We ran HSE06 ΔSCF on r2SCAN geometries on a Ga atom (neighbours O at 1.82, 1.84, 1.87 and 1.89 Å; nearest metal Zn at 3.11 Å) in amorphous InGaZnO4 of low density (5.24 g/cm³) (defect-free, quenched sample 7) (remark: not checked against measurements; a learned potential made the glass) and found that its core-level Ga 2p binding-energy shift (relative to its element's mean in the defect-free film) is 0.09 eV.